{"compound": "Ga/Gd co-substituted wurtzite AlN with cation-site fractions of 4.17% Ga and 4.17% Gd", "system": "0 GPa, Al44Ga2Gd2N48 quasirandom supercell, single configuration", "method": "r²SCAN", "longitudinal acoustic velocity along c (open circuit) [km/s]": 10.16}
{"compound": "wurtzite ZnO with Na on 16.7% of the cation sites and B on 16.7% of the cation sites", "system": "stress-free, one quasi-random Zn32Na8B8O48 cell", "method": "r2SCAN+rVV10", "remark": "not checked against measurements", "longitudinal acoustic velocity along c (open circuit) [km/s]": 5.67}
{"compound": "Be/Hf co-substituted wurtzite GaN with cation-site fractions of 8.33% Be and 8.33% Hf", "system": "0 GPa, Ga40Be4Hf4N48 quasirandom supercell, single configuration", "method": "HSE", "remark": "not checked against measurements", "longitudinal acoustic velocity along c (open circuit) [km/s]": 7.44}
{"compound": "Mg-doped wurtzite ZnS with Mg on 33.3% of cation sites", "system": "0 GPa, Zn32Mg16S48 quasirandom supercell, single configuration", "method": "r2SCAN+rVV10", "remark": "not checked against measurements", "longitudinal acoustic velocity along c (open circuit) [km/s]": 6.17}
{"compound": "Sr/Hf co-substituted wurtzite AlN with cation-site fractions of 12.5% Sr and 12.5% Hf", "system": "0 GPa, Al36Sr6Hf6N48 quasirandom supercell, single configuration", "method": "r²SCAN", "longitudinal acoustic velocity along c (open circuit) [km/s]": 7.71}
{"compound": "Ca/Ge co-substituted wurtzite GaN with cation-site fractions of 12.5% Ca and 12.5% Ge", "system": "0 GPa, Ga36Ca6Ge6N48 quasirandom supercell, single configuration", "method": "r²SCAN", "remark": "not checked against measurements", "longitudinal acoustic velocity along c (open circuit) [km/s]": 7.50}
{"compound": "Ca/Si co-substituted wurtzite GaN with cation-site fractions of 8.33% Ca and 8.33% Si", "system": "(0001) film, 0% epitaxial strain, one Ga40Ca4Si4N48 SQS supercell", "method": "DFT-LDA", "remark": "not checked against measurements", "longitudinal acoustic velocity along c (open circuit) [km/s]": 7.86}
{"compound": "Zn/Ge co-substituted wurtzite GaN with cation-site fractions of 12.5% Zn and 12.5% Ge", "system": "0 GPa, Ga36Zn6Ge6N48 quasirandom supercell, single configuration", "method": "r²SCAN", "remark": "not checked against measurements", "longitudinal acoustic velocity along c (open circuit) [km/s]": 7.93}
{"compound": "Na/Al co-substituted wurtzite ZnO with cation-site fractions of 25% Na and 25% Al", "system": "0 GPa, Zn24Na12Al12O48 quasirandom supercell, single configuration", "method": "r2SCAN+rVV10", "remark": "not checked against measurements", "longitudinal acoustic velocity along c (open circuit) [km/s]": 6.45}
{"compound": "Li/Zr co-substituted wurtzite GaN with cation-site fractions of 8.33% Li and 16.7% Zr", "system": "0 GPa, Ga36Zr8Li4N48 quasirandom supercell, single configuration", "method": "GGA-PBEsol", "remark": "not checked against measurements", "longitudinal acoustic velocity along c (open circuit) [km/s]": 6.71}
{"compound": "wurtzite GaN with Sr on 25% of the cation sites and Ti on 25% of the cation sites", "system": "stress-free, one quasi-random Ga24Sr12Ti12N48 cell", "method": "r²SCAN", "remark": "not checked against measurements", "longitudinal acoustic velocity along c (open circuit) [km/s]": 6.38}
{"compound": "wurtzite ZnS with Cd on 16.7% of the cation sites", "system": "stress-free, one quasi-random Zn40Cd8S48 cell", "method": "r²SCAN", "remark": "not checked against measurements", "longitudinal acoustic velocity along c (open circuit) [km/s]": 5.69}